Computed values

Crystal  Space group  Method  Remark  Magnetic moment per atom [μB per atom]
tetragonal Tl5RhCe  #123  DFT (r2SCAN)  the magnetic order is undecided  0.2
monoclinic Rh2I5Cl  #9  r²SCAN+rVV10  -  0.0
monoclinic H12O20K3NaS4  #7  r²SCAN+rVV10  -  0.0
vacancy-ordered double perovskite Rb2TiCl6  Fm-3m  DFT-PBE  -  0.0
moschelite (HgI)  I4/mmm  vdW-DF3-opt2  -  0.0
tetragonal RhLiSiO4  #91  DFT (r2SCAN)  -  0.0
monoclinic Hf3Ca2O8  #12  DFT (r2SCAN)  -  0.0
orthorhombic MgSiTe3  #54  r²SCAN+rVV10  -  0.0
CsRb2MnO4  I-42m  r²SCAN+U  -  0.0
triclinic PH2Cl3  #1  r²SCAN+D3  -  0.0
orthorhombic U2SrO6  #71  DFT (r2SCAN)  the magnetic order is undecided  0.0
hexagonal ZnAuTa  #194  DFT (r2SCAN)  -  0.0
Tl2C15F2  P321  r²SCAN+rVV10  -  0.0
lonsdaleite Si  -  LAK  -  0.0
rock-salt YSe  Fm-3m  r²SCAN+rVV10  -  0.0
tetragonal Pt2CoFe  #139  r²SCAN+rVV10  -  1.5
trigonal RhPb2CsO6  #162  r²SCAN+rVV10  -  0.0
hexagonal TiYB4  #191  DFT (r2SCAN)  -  0.0
cubic AuPd6Tb  #225  DFT (r2SCAN)  4f moments left out  0.0
rhombohedral Cr3Fe2O12  #155  r²SCAN+U  -  0.0
orthorhombic TiOF  #31  r²SCAN+U  the magnetic order is undecided  0.3
KTaF6  R-3  DFT (r2SCAN)  -  0.0
orthorhombic NaNdC2O6  #26  DFT-PBE  4f moments left out  0.0
rhombohedral PdMnF6  #148  r²SCAN+U  -  0.6
tetragonal SnMgK  #129  DFT-PBE  -  0.0
Fe3NbN4  Pm-3m  DFT (r2SCAN)  -  0.0
monoclinic TiCs2S6  #15  r²SCAN+rVV10  -  0.0
triclinic ZnK2Si5S12  #1  r²SCAN+rVV10  -  0.0
orthorhombic Ir2Rh3La2B4  #69  DFT (r2SCAN)  -  0.0
monoclinic ZnCd3Ba2  #11  DFT (r2SCAN)  -  0.0
tetragonal UPbBr  #129  r²SCAN+rVV10  -  0.0
tetragonal K4TeO5  #79  r²SCAN+rVV10  -  0.0